| crystal | space group | system | functional | remark | result |
|---|---|---|---|---|---|
| MoP (molybdenum phosphide) | P-6m2, No. 187 | fluorine trapped by the molybdenum vacancy, F coordinated by 2 Mo and 4 P | PBEsol on rescaled r2SCAN geometries | not checked against measurements | binding energy of interstitial fluorine to the vacancy excluding ZPE (positive for attraction) 2.17 eV; energy released when the vacancy captures an interstitial F atom (positive if exothermic, with r²SCAN zero-point correction) 2.19 eV |
| RuO₂ (ruthenium oxide) | P4₂/mnm, No. 136 | fluorine trapped by the ruthenium vacancy, 2 Ru and 2 O around the F atom, O of the host moved out of lattice position | r2SCAN | not checked against measurements; run without spin, though r2SCAN would give the crystal moments | binding energy of interstitial fluorine to the vacancy excluding ZPE (positive for attraction) 2.16 eV; Eb of interstitial F to the vacancy (with ZPE, Eb > 0 for attraction) 2.17 eV |